fluorinated m-HfO2(-111) with 18.3 F/nm², reaction Hf* + 4 F* + DME(g) → Hf vacancy + HfF4(DME)(g) (DME = 1,2-dimethoxyethane) at a top Hf atom (originally bonded to 6 F; already out on the surface, 6.3 Å from its lattice site), rebuilt surface, 1.31 nm² simulation cell | r²SCAN+rVV10 (remark: not checked against measurements; the surface has many rebuilt forms, and lower ones may exist; the surface is metastable, as it has a lower form) | overall reaction energy per atom removed: 1.08 eV